{"formula": "the reaction SiH2OC(CH3)(CHC(CH3)(O))* → acac* + SiH2* on Ir(111)", "case": "acac: acetylacetonate", "xc": "harmonic transition-state theory on rev-vdW-DF2", "remark": "this method missed its lab check on barriers; a pose with a barely broken bond is lower; only an estimate, as no saddle converged; further bonds break past the saddle", "log10 kf(200 °C) in s⁻¹": 11.7, "log10 kf(300 °C) in s⁻¹": 12.1, "log10 kf(400 °C) in s⁻¹": 12.3}
{"formula": "amorphous ternary oxide containing indium and zinc in a mole ratio of 1 to 3", "case": "In atom (bonded to 4 O; to 5 O without the defect; 2.28 Å from the defect) at an O vacancy (charge 0; the missing O was bonded to 2 In and 1 Zn; nearest metals Zn at 1.6 Å, In at 1.9 Å, In at 2.3 Å, Zn at 2.7 Å and Zn at 3.1 Å)", "xc": "HSE06 on r²SCAN geometries", "remark": "such values missed their lab check, which had only other elements; a learned potential made the glass; it may ionize in a larger cell", "¹¹⁵In nuclear quadrupole coupling constant (C_Q) [MHz]": 332}
{"formula": "Sc in place of Ti at the 180° domain wall on (100) in tetragonal PbTiO3", "case": "with a and b clamped to SrTiO3, charge -1, defect at (0.5, 0.5, 0.5) of the non-polar parent's cell, one defect per 65 Å² of wall", "xc": "HSE06 on r²SCAN+rVV10 geometries", "remark": "not checked against measurements; uncorrected for its images' field, which can attract the wall", "binding energy between defect and domain wall, Eb > 0 for attraction [eV]": 0.128, "absolute value of the defect energy difference between the two domains [eV]": 0.001}
{"formula": "polar orthorhombic (Pca21) Hf0.5Zr0.5O2 with Y on 6.25% of the cation sites, Ce on 3.12% of the cation sites and compensating vacancies on 1.56% of the O sites", "case": "stress-free, one quasi-random Zr15Hf14Y2CeO63 cell", "xc": "r²SCAN+rVV10", "Y effective coordination number": 6.8, "mean bond length at Y sites [Å]": 2.279, "Hf effective coordination number": 6.7, "mean bond length at Hf sites [Å]": 2.130, "Zr effective coordination number": 6.6, "mean bond length at Zr sites [Å]": 2.144}
{"formula": "3-atom cobalt cluster on the (111) surface of copper", "case": "lowest heaped or upright form", "xc": "r²SCAN+rVV10", "shortest Co-Co distance in the cluster [Å]": 2.28, "shortest bond length to surface Cu [Å]": 2.40, "total Bader charge of the cluster [e]": 0.39, "cluster net spin magnetic moment from Hirshfeld analysis [μB]": 6.8, "cluster–substrate binding energy excluding the relaxation of the detached cluster (positive = bound) [eV]": 4.92}
{"formula": "one Li atom on free-standing monolayer 1H-MoTe2 with two Te vacancies, one in each face and as close as they can be", "xc": "RPBE on r²SCAN+rVV10 geometries", "remark": "not checked against measurements", "activation energy for penetration of the sheet from the site where it lands [eV]": 1.55}
{"formula": "isolated Ag adatom on H-passivated Si(111) with one H per top-layer Si atom", "xc": "r²SCAN+rVV10", "remark": "this method missed its lab check on metal adatoms; may depend on the cell and k-mesh", "energy change on adsorbing an isolated atom on the surface (negative if bound) [eV]": -0.625}
{"formula": "an isolated pair of neutral Ne and Pb atoms", "case": "lowest electronic state found, relative to the separate atoms", "xc": "scalar-relativistic CCSD(T)", "remark": "not checked against measurements; lacks spin-orbit coupling, which matters here", "V(r = 2.6 Å) [eV]": 0.112, "V(r = 2.8 Å) [eV]": 0.032}
{"formula": "unmodified cobalt (0001)", "case": "ordered monolayer of the alcohol C8H18O (R-OH → RO* + ½ H2, R = octyl), 3.81 molecules per nm², 1 per cell", "xc": "r²SCAN+rVV10 on rev-vdW-DF2 geometries", "remark": "not checked against measurements; uncertain by about 0.2 μB", "change in spin moment of the ferromagnetic slab upon adsorption [μB per molecule]": 0.4}
{"formula": "the reaction SiH3* → SiH2* + H* on Mo(321)", "xc": "harmonic transition-state theory on r²SCAN+rVV10//rev-vdW-DF2", "remark": "the same calculation in rev-vdW-DF2 missed its lab check on barriers", "log10 kf(200 °C) in s⁻¹": 12.8, "log10 kf(300 °C) in s⁻¹": 12.9, "log10 kf(400 °C) in s⁻¹": 13.0, "lg(k_rev/s⁻¹) at 300 °C, site-normalised, unit coverages": 7.7}
{"formula": "elementary step SiHCl* → SiH* + Cl* over the silicon-terminated (021) facet of C49-phase TiSi2 (axis convention a < c < b)", "xc": "r²SCAN+rVV10//rev-vdW-DF2", "remark": "not checked against measurements", "ΔE_rxn (species adsorbed separately) [eV]": -0.68}
{"formula": "third transition state in the aqueous cleavage of the Si-N bond of Si(OH)3-N(SiH3)2 (a cluster model of silicon nitride) by water (helped by ethylenediamine)", "case": "3 further explicit waters, etchant at 1 mol/L, associative path; at this point: Si-N breaks and H transfer", "xc": "B3LYP-D4/C-PCM", "d(Si–N) for the bond to the leaving group [Å]": 2.364, "imaginary frequency magnitude [cm^-1]": 187}
{"formula": "rock salt GaN with Zn on 4.17% of the cation sites and Ta on 2.08% of the cation sites", "case": "stress-free, one quasi-random Ga45Zn2TaN48 cell", "xc": "DFT (PBEsol)", "remark": "not checked against measurements", "a lattice parameter [Å]": 4.232}
{"formula": "gas-phase dissociation Se(NH2)(NEtMe) → Se(NEtMe) + NH2", "xc": "r²SCAN-D4//ωB97X-D3(BJ)", "remark": "not checked against measurements", "BDE(0 K) [eV]": 1.99}
{"formula": "amorphous In-Ga-Zn-O (In:Ga:Zn = 3:2:1)", "case": "O atom (bonded to 2 In and 1 Ga at 1.82 to 2.12 Å) (the higher in coupling of 2 such), defect-free, quenched sample 1", "xc": "LAK on r²SCAN geometries", "remark": "such values missed their lab check; a learned potential made the glass", "oxygen-17 quadrupolar coupling C_Q [MHz]": 5.14}
{"formula": "SiI2OH adsorbate on the silicon-terminated (112) face of tetragonal-phase MoSi2", "xc": "rev-vdW-DF2", "remark": "some starts fell apart, so it may be short-lived", "closest Si(ads)–Mo(surf) contact [Å]": 2.46, "shortest Si(adsorbate)–Si(surface) bond length [Å]": 2.78, "closest I(ads)–Si(surf) contact [Å]": 2.69, "d_O–H of the adsorbed species [Å]": 0.99, "d_O–Si of the adsorbed species [Å]": 1.65, "max. Si-I bond length (adsorbate) [Å]": 2.77}
{"formula": "O vacancy near where Al2O3 meets the cation-terminated (001) face of In0.5Ga0.5As", "case": "0.8 Å into the amorphous Al2O3 from interface 2, the lower cation-terminated (001) face of In0.5Ga0.5As against Al2O3, at a site bonded to 1 Al + 1 Ga + 1 In", "xc": "TASK", "remark": "one site in one model; one charge is only metastable; includes a wider rearrangement of the stack; a lower structure may be missing; the same calculation in HSE06 missed its lab check", "ε(+2/0) − E_VBM, In0.5Ga0.5As [eV]": -0.23}
{"formula": "isolated slab with 12 metal-atom layers built from bulk antipolar Pbca HfO2 in the (201) orientation", "case": "indexed on a 10.0 × 5.2 × 5.0 Å cell, bare", "xc": "r²SCAN+rVV10", "remark": "not checked against measurements", "surface energy σ (mean of both faces) [J/m^2]": 2.0, "total energy relative to the bulk m-phase (P21/c) [meV per cation]": 406.2, "relative energy of the parent bulk polymorph, referenced to bulk monoclinic P21/c [meV per cation]": 24.0, "abs(E_vac(top face) − E_vac(bottom face)) [eV]": 0.00}
{"formula": "In_Al point defect close to the interface of amorphous Al2O3 on amorphous InGaZnO4", "case": "0.2 Å into the amorphous InGaZnO4 from interface 1, at a site bonded to 5 O", "xc": "HISS", "remark": "one site in one model; a metastable level in HSE06; the same calculation in HSE06 missed its lab check", "thermodynamic charge-state transition energy (+2/+1) measured from the valence band top of amorphous InGaZnO4 [eV]": 2.38, "thermodynamic charge-state transition energy (+1/0) measured from the valence band top of amorphous InGaZnO4 [eV]": 1.32}
{"formula": "Ni2Zn3Ge", "sg": "Fd-3m", "case": "r2SCAN structure", "xc": "DFT (PBEsol)", "average Fermi velocity [×10⁵ m/s]": 6.16}
{"formula": "self-trapped holes (a peroxide at charge +2) in amorphous InGaZnO4 (cooled at 3 K/ps)", "case": "on atoms within a few Å of an O site at the top of the valence band, originally bonded to Ga at 1.82 Å, Zn at 1.89 Å, Zn at 1.90 Å, Fermi level at the conduction band minimum, against the perfect film", "xc": "hybrid DFT (HSE06)", "remark": "a learned potential made the glass; not checked against measurements, and a related check on crystals missed; one site in one model", "ΔEf (charge +2) [eV]": 3.45}
{"formula": "Al/F co-substituted polar orthorhombic Hf0.5Zr0.5O2, Al at 12.5% of the cation sublattice and F at 6.25% of the anion sublattice", "case": "stress-free, one quasi-random Hf14Zr14Al4O60F4 cell", "xc": "DFT (LDA)", "remark": "not checked against measurements; a more distorted form of the stress-free polar phase is lower", "a lattice parameter [Å]": 5.202, "unit-cell dimension along the b axis [Å]": 4.951, "unit-cell dimension along the c axis [Å]": 5.006}
{"formula": "SiI2(ads) on TaSi2(10-12) with Si termination", "xc": "detailed balance with unit sticking on rev-vdW-DF2", "remark": "this method missed its lab check on binding energies; some starts fell apart, so it may be short-lived", "log10 of the desorption rate constant in s⁻¹ at 200 °C": -6.0, "log10 of the desorption rate constant in s⁻¹ at 300 °C": -2.0, "log10 of the desorption rate constant in s⁻¹ at 400 °C": 0.8}
{"formula": "the gas-phase reaction SiCl3CH3 → SiCl2CH2 + HCl", "xc": "ωB97M(2)//PBE0-D3(BJ)", "reaction enthalpy at 298 K [kJ mol⁻¹]": 344.5}
{"formula": "gas-phase electron–ZrClBr2 collision process yielding the ZrBr2⁺ fragment ion, a neutral Cl atom and 2 free electrons", "xc": "CCSD(T)//ωB97X-D3(BJ)", "remark": "not checked against measurements", "thermochemical threshold at 0 K [eV]": 12.43}
{"formula": "SiH3SiH2SiH2* → SiH3SiH2* + SiH2* on Si-terminated RhSi(011) (MnP-type, b < a < c)", "xc": "harmonic transition-state theory on r²SCAN+rVV10//rev-vdW-DF2", "remark": "the same calculation in rev-vdW-DF2 missed its lab check on barriers; the saddle has no imaginary mode on a rigid slab", "log10 kf(200 °C) in s⁻¹": 5.8, "log10 kf(300 °C) in s⁻¹": 7.1, "log10 kf(400 °C) in s⁻¹": 8.1}
{"formula": "the aqueous cleavage of the Si-O bond of Si(CH2NH2)(OH)2-OSiH3 (a cluster model of a low-k film or a silane's monolayer) by F⁻", "case": "3 further explicit waters, etchant at 1 mol/L, associative path", "xc": "ωB97M-V/SMD//B3LYP-D4", "remark": "this method missed its lab check; the change with temperature is unreliable", "ΔG‡(80 °C, largest rise from reactants or any earlier minimum) [kJ mol⁻¹]": 50.0, "base-10 logarithm of the per-bond Eyring rate in s⁻¹ at 80 °C and an etchant concentration of 1 mol L⁻¹": 5.5}
{"formula": "fluorinated β-Ga2O3(010), with 2.9 terminal F and 8.7 bridging F per nm²", "case": "surface Ga atom (bonded to 2 O and 3 F; 1.2 Å below the surface's top heavy atom; one of 4 alike)", "xc": "PBEsol ΔSCF on r²SCAN+rVV10 geometries", "remark": "its lab check passed, but had no case like this; the surface is metastable, as it has a lower form; its calibration, in a metal, may not carry over", "Ga 2p3/2 BE (vs. E_vac, one-point calibration to experiment) [eV]": 1125.27}
{"formula": "reaction of the HF2⁻ anion with Si(CH3)(NH2)2–NHSiH3 (model compound for SiCN) that cleaves the Si–N linkage in water", "case": "3 further explicit waters, etchant at 1 mol/L, associative path", "xc": "ωB97M-V/C-PCM//B3LYP-D4", "remark": "this method missed its lab check", "ΔG(separated reactants → reactant complex) at 25 °C [kJ mol⁻¹]": 37.5, "free energy of the Si–F bond-forming transition state TS1 relative to the isolated reactants at 25 °C [kJ mol⁻¹]": 52.2, "Gibbs free energy of the first intermediate (adduct) relative to the separated reactants at 25 °C [kJ mol⁻¹]": -8.8, "Gibbs free energy of the second intermediate (adduct) relative to the separated reactants at 25 °C [kJ mol⁻¹]": 63.4, "free energy of adduct intermediate IM3 with respect to the isolated reactants at 25 °C [kJ mol⁻¹]": 23.7, "ΔG(TS4) vs. separated reactants (Si–N cleavage, 25 °C) [kJ mol⁻¹]": 39.1}
{"formula": "amorphous In-Ga-Zn-O (In:Ga:Zn = 5:1:3)", "case": "O atom (bonded to 1 In, 1 Ga and 2 Zn; to 1 Ga and 2 Zn without the defect; 2.37 Å from the defect) at an O vacancy holding two H (charge 0; as two H on metals; the missing O was bonded to 3 In and 1 Ga; nearest metals Ga at 1.9 Å, In at 2.3 Å, In at 2.3 Å, In at 2.4 Å and In at 3.5 Å)", "xc": "LAK on r²SCAN geometries", "remark": "such values missed their lab check; a learned potential made the glass", "oxygen-17 quadrupolar coupling C_Q [MHz]": -2.92}
{"formula": "β-Si3N4(0001) with 6.0 OH and 6.0 NH per nm²", "case": "reaction O-H* + Ru(tmm)(CO)3 → O-Ru(CO)3(tmm·H)* (Ru(tmm)(CO)3 = tricarbonyl(trimethylenemethane)ruthenium), 1.50 nm² cell", "xc": "r²SCAN+rVV10", "remark": "the slab has a lower form", "interatomic distance across the newly formed H–C bond in the relaxed product [Å]": 1.09, "interatomic distance across the newly formed Ru–O bond in the relaxed product [Å]": 2.15}
{"formula": "a 3-atom Al cluster on bare α-Al2O3(0001)", "case": "lowest form found, unreacted with the surface", "xc": "DFT (PBEsol)", "remark": "the same calculation in r2SCAN+rVV10 missed its lab check", "−E_form per atom of the adsorbed cluster, relative to isolated adatoms (positive = stable) [eV]": 0.30, "single-atom removal energy, referenced to an isolated adatom on the surface [eV]": 0.79, "excess energy per atom relative to the bulk metal [eV]": 0.77, "energy released per atom on forming the adsorbed cluster from free gas-phase atoms (positive if exothermic) [eV]": 3.04}